DFT results

## La3Cu3Ga [Cmcm]
r2SCAN meta-GGA results
width of hyperbolic range: 0.00 eV
mean interband ε2 from 800 to 2500 nm: 53

## LaYPd4Sn2 [R-3m]
r2SCAN meta-GGA results
width of hyperbolic range: 0.00 eV
mean interband ε2 from 800 to 2500 nm: 19

## TaNi₁₂Ge₃ [P4/mmm]
r2SCAN meta-GGA results
width of hyperbolic range: 0.00 eV
mean interband ε2 from 800 to 2500 nm: 52

## Y₆Cu₅Ga [Cmmm]
r2SCAN meta-GGA results
width of hyperbolic range: 0.00 eV
mean interband ε2 from 800 to 2500 nm: 34

## La4ScMg3 [P4/mmm]
r2SCAN meta-GGA results
width of hyperbolic range: 0.00 eV
mean interband ε2 from 800 to 2500 nm: 38

## Sc₃Pd₂Zn₉ [Immm]
r2SCAN meta-GGA results
width of hyperbolic range: 0.00 eV
mean interband ε2 from 800 to 2500 nm: 48

## V2MoRh9 [R3m]
r2SCAN meta-GGA results
width of hyperbolic range: 0.00 eV
mean interband ε2 from 800 to 2500 nm: 62

## YPd2Sb2 [P4/nmm]
r2SCAN meta-GGA results
width of hyperbolic range: 0.00 eV
mean interband ε2 from 800 to 2500 nm: 31

## Ta₆NbAl [Cmmm]
r2SCAN meta-GGA results
width of hyperbolic range: 0.00 eV
mean interband ε2 from 800 to 2500 nm: 59

## Ni₃Zn₂B [C2/m]
r2SCAN meta-GGA results
width of hyperbolic range: 0.00 eV
mean interband ε2 from 800 to 2500 nm: 30

## Ni5Cu2Sb [I4/mmm]
r2SCAN meta-GGA results
width of hyperbolic range: 0.00 eV
mean interband ε2 from 800 to 2500 nm: 51

## Ca₄Al₃Si [Pmm2]
r2SCAN meta-GGA results
width of hyperbolic range: 0.00 eV
mean interband ε2 from 800 to 2500 nm: 16

## RhPt₄Zn₅ [P4/mmm]
r2SCAN meta-GGA results
width of hyperbolic range: 0.00 eV
mean interband ε2 from 800 to 2500 nm: 31

## CaMg₂Al [Cmcm]
r2SCAN meta-GGA results
width of hyperbolic range: 0.00 eV
mean interband ε2 from 800 to 2500 nm: 33

## Rh₃B₂ [R3̄c]
r2SCAN meta-GGA results
width of hyperbolic range: 0.00 eV
mean interband ε2 from 800 to 2500 nm: 48

## Zr3Rh2Cu [Cmmm]
r2SCAN meta-GGA results
width of hyperbolic range: 0.00 eV
mean interband ε2 from 800 to 2500 nm: 42

## YMg₂Au₂Ga₂ [R3̄m]
r2SCAN meta-GGA results
width of hyperbolic range: 0.00 eV
mean interband ε2 from 800 to 2500 nm: 28

## In₂Ga₂Sn [P4/mbm]
r2SCAN meta-GGA results
width of hyperbolic range: 0.00 eV
mean interband ε2 from 800 to 2500 nm: 103

## Ni₁₀SnP₃ [P3̄m1]
r2SCAN meta-GGA results
width of hyperbolic range: 0.00 eV
mean interband ε2 from 800 to 2500 nm: 48

## LaSc₄Ag₅ [P4/mmm]
r2SCAN meta-GGA results
width of hyperbolic range: 0.00 eV
mean interband ε2 from 800 to 2500 nm: 26

## Tb₂Ni₂In [P4/mbm]
r2SCAN meta-GGA results
width of hyperbolic range: 0.00 eV
mean interband ε2 from 800 to 2500 nm: 43

## Nb₄NiB [P4/mcc]
r2SCAN meta-GGA results
width of hyperbolic range: 0.00 eV
mean interband ε2 from 800 to 2500 nm: 66

## YNi₂Zn₅ [Immm]
r2SCAN meta-GGA results
width of hyperbolic range: 0.00 eV
mean interband ε2 from 800 to 2500 nm: 51

## Li2Nb2OsIrGa2 [P-4m2]
r2SCAN meta-GGA results
width of hyperbolic range: 0.00 eV
mean interband ε2 from 800 to 2500 nm: 3.8